a-SiO2 with OH coverage of 4.1 nm⁻², C atom (in C8H20HfO4; bonded to 2 H, O and C; C-O 1.41 Å, C-C 1.52 Å; one of 3 alike) of reacted Hf(OEt)4 (split into C6H15HfO3 (on O) and C2H5O (on Si)), θ = 0.34 nm⁻² / r²SCAN+rVV10 (remark: one small patch, and a learned potential made the glass; the surface is metastable, as it has a lower form; other products may be lower) / length of the C–H bond 1.10 Å / vertical offset Δz from the highest non-H atom of the pre-adsorption surface 1.0 Å